## Ti$_{4}$Fe$_{3}$Co (Im$\bar{3}$m, cubic)
PBE results
density of electronic states g(E) within roughly 0.4 eV on either side of the Fermi level: 0.583 states/eV per atom
near-E$_{F}$ spin polarization: 25.32 %
highest spin magnetic moment among all atomic sites: 0.657 μ_B

## ScNbC2 (R-3m)
WC results
density of electronic states g(E) within roughly 0.4 eV on either side of the Fermi level: 0.175 states/eV per atom

## Na$_{2}$NBr (P$\bar{6}$m2, hexagonal), C on the N site, 1 in 8
LDA results
density of electronic states g(E) within roughly 0.4 eV on either side of the Fermi level: 0.266 states/eV per atom

## RhAuPb$_{4}$ (I422, tetragonal)
PBE+rVV10L results
density of electronic states g(E) within roughly 0.4 eV on either side of the Fermi level: 0.499 states/eV per atom

## CuAlSiSe4 (C2), Mg substituting for Cu, 1 in 6
r2SCAN results
remark: doubtful
density of electronic states g(E) within roughly 0.4 eV on either side of the Fermi level: 0.226 states/eV per atom

## diamond-cubic Ge (Fd$\bar{3}$m, cubic)
PBEsol results
density of electronic states g(E) within roughly 0.4 eV on either side of the Fermi level: 0.041 states/eV per atom
arithmetic mean of the Voigt and Reuss shear moduli: 47.67 GPa
modulus of elasticity (Hill average): 115.7 GPa
single-crystal elastic constant C11: 114.2 GPa
single-crystal elastic constant C12: 43.71 GPa
single-crystal elastic constant C44: 58.35 GPa
experiment: shear modulus 56.4 GPa (isotropic-solid value), Young's modulus 138 GPa, C11 128.5 GPa (single crystal, 298 K, adiabatic), C12 47.9 GPa (diamond, single crystal), C44 67 GPa (cubic, single crystal, 298 K, adiabatic)

## TiMoS$_{4}$ (P$\bar{6}$m2, hexagonal), I on the S site (next to 3 Mo), 1 in 16
PBE+D3(BJ) results
remark: doubtful
density of electronic states g(E) within roughly 0.4 eV on either side of the Fermi level: 0.236 states/eV per atom

## NbW$_{3}$S$_{8}$ (Pmm2, orthorhombic), neutral W monovacancy (site 1 of 3), 24-atom cell
LDA results
density of electronic states g(E) within roughly 0.4 eV on either side of the Fermi level: 0.564 states/eV per atom

## ScCu (R$\bar{3}$m, rhombohedral)
PBEsol results
density of electronic states g(E) within roughly 0.4 eV on either side of the Fermi level: 0.825 states/eV per atom

## CSi$_{7}$ (P$\bar{4}$m2, tetragonal), P on the Si site (site 2 of 4), 1 in 28
GFN1-xTB (tight binding) results
density of electronic states g(E) within roughly 0.4 eV on either side of the Fermi level: 0.131 states/eV per atom

## Mo3SnS8 (P-6m2), neutral S vacancy (site 1 of 4), 36-atom cell
rev-vdW-DF2 results
density of electronic states g(E) within roughly 0.4 eV on either side of the Fermi level: 0.181 states/eV per atom

## PbSnSe$_{2}$Te (R3m, rhombohedral), neutral Te monovacancy, 35-atom cell
r2SCAN results
density of electronic states g(E) within roughly 0.4 eV on either side of the Fermi level: 0.465 states/eV per atom

## W$_{5}$Ge$_{4}$Si$_{6}$ (P1, triclinic), neutral Ge monovacancy (site 1 of 4), 30-atom cell
PBE results
density of electronic states g(E) within roughly 0.4 eV on either side of the Fermi level: 0.316 states/eV per atom

## TaMoS2Se2 (P3m1), Nb substituting for Mo, 1 in 4
LDA results
density of electronic states g(E) within roughly 0.4 eV on either side of the Fermi level: 0.478 states/eV per atom

## Zr$_{2}$CS MAX phase, Hf on the Zr site, 6.25% Hf
PBEsol results
density of electronic states g(E) within roughly 0.4 eV on either side of the Fermi level: 0.224 states/eV per atom

## Zr$_{4}$TiN$_{5}$ (R$\bar{3}$m, rhombohedral)
LDA results
density of electronic states g(E) within roughly 0.4 eV on either side of the Fermi level: 0.355 states/eV per atom

## Ag4BC3 (P-6m2)
LAK results
density of electronic states g(E) within roughly 0.4 eV on either side of the Fermi level: 0.248 states/eV per atom

## Hf$_{3}$TaNb$_{2}$N$_{6}$ (P3m1, trigonal), S on the N site (site 1 of 6), 5.56% S
r2SCAN+D3(BJ)-ATM results
density of electronic states g(E) within roughly 0.4 eV on either side of the Fermi level: 0.298 states/eV per atom

## A15 Mo$_{3}$Si, neutral Si on the Mo site, 32-atom cell
MS2 results
density of electronic states g(E) within roughly 0.4 eV on either side of the Fermi level: 0.485 states/eV per atom

## IrPtO$_{4}$ (P$\bar{3}$m1, trigonal), neutral O monovacancy (next to 3 Ir), 24-atom cell
PBE results
density of electronic states g(E) within roughly 0.4 eV on either side of the Fermi level: 0.340 states/eV per atom

## TaS$_{2}$, P on the S site in a sheet, 1 in 24
PBEsol results
density of electronic states g(E) within roughly 0.4 eV on either side of the Fermi level: 0.430 states/eV per atom

## TiWTa$_{4}$Al$_{18}$ (Cmmm, orthorhombic)
PBE results
density of electronic states g(E) within roughly 0.4 eV on either side of the Fermi level: 0.233 states/eV per atom
E$_{mix}$ (ref. TiTa$_{2}$Al$_{9}$ and WTa$_{2}$Al$_{9}$, both Fmmm): -6.012 meV atom⁻¹

## Cr3Ga (Pm-3n), Hg substituting for Ga, 12.5% Hg
PBE results
density of electronic states g(E) within roughly 0.4 eV on either side of the Fermi level: 0.715 states/eV per atom

## WMoN$_{2}$ (P3m1, trigonal)
PBEsol results
density of electronic states g(E) within roughly 0.4 eV on either side of the Fermi level: 0.390 states/eV per atom

## Ag$_{4}$In (P$\bar{6}$m2, hexagonal), neutral Ag monovacancy (site 5 of 5), 40-atom cell
r2SCAN results
remark: doubtful
density of electronic states g(E) within roughly 0.4 eV on either side of the Fermi level: 0.243 states/eV per atom

## YAu$_{4}$Ag (F$\bar{4}$3m, cubic)
LDA results
density of electronic states g(E) within roughly 0.4 eV on either side of the Fermi level: 0.471 states/eV per atom

## fcc Pd
r2SCAN results
remark: doubtful
density of electronic states g(E) within roughly 0.4 eV on either side of the Fermi level: 1.578 states/eV per atom

## Rh$_{3}$Te$_{2}$ (Cmcm, orthorhombic), Br on the Te site (7-fold site), 8.33% Br
PBEsol results
density of electronic states g(E) within roughly 0.4 eV on either side of the Fermi level: 0.666 states/eV per atom

## C14 HfAl$_{2}$, neutral Al on the Hf site, 36-atom cell
r2SCAN results
density of electronic states g(E) within roughly 0.4 eV on either side of the Fermi level: 0.361 states/eV per atom

## Mg$_{3}$Ni$_{20}$B$_{6}$ (Fm$\bar{3}$m, cubic), Co on the Ni site (14-fold site), 1 in 20
LDA results
remark: doubtful
density of electronic states g(E) within roughly 0.4 eV on either side of the Fermi level: 0.764 states/eV per atom
near-E$_{F}$ spin polarization: -9.64 %

## Hf$_{5}$NbCN$_{5}$ (P3m1, trigonal)
PBEsol results
density of electronic states g(E) within roughly 0.4 eV on either side of the Fermi level: 0.291 states/eV per atom

## HfTa$_{3}$C$_{4}$ (Pm$\bar{3}$m, cubic), neutral Ta monovacancy, 32-atom cell
r2SCAN results
remark: doubtful
density of electronic states g(E) within roughly 0.4 eV on either side of the Fermi level: 0.231 states/eV per atom